{"formula": "PbBiO2I", "sg": "I4mm", "xc": "r2SCAN with spin-orbit coupling", "overall share of the conduction edge's spins on one axis in r2SCAN [%]": 50, "valley splitting of the valence edge in r2SCAN [meV]": 23}
{"formula": "ordered GaTe0.25Se0.75", "sg": "P63mc", "xc": "r2SCAN with spin-orbit coupling", "overall share of the conduction edge's spins on one axis in r2SCAN [%]": 50, "valley splitting of the valence edge in r2SCAN [meV]": 0.000}